ZrCu₃NiGa (space group R3m, rhombohedral) was studied in r²SCAN+rVV10, where its DOS within ~0.4 eV of EF equals 0.344 states/eV per atom.